Simulation summary

thermal ALD of MoSi2 on Si-terminated hexagonal MoSi2(10-11) from MoF5, then SiH4, doses: 10 Pa for 2 s then 100 Pa for 10 s, with 5 s purges | a mean-field microkinetic model on optB88-vdW//rev-vdW-DF2 (worse than guessing on published processes) (remark: this model missed its lab check; some by-products' volatility is assumed; saturation is unsure, as dense layers rebuild the surface; a dose's limit may be the assumed depth at some temperatures; near this end, the outcome rests on a by-product's vapour pressure, which is very unsure) | ALD window lower temperature limit, 50–400 °C scan 175 °C